First-principles data

optB86b-vdW gives orthorhombic YSc2GaN4 [#65] a reciprocal of the direction-averaged inverse hole effective mass of 0.364 mₑ.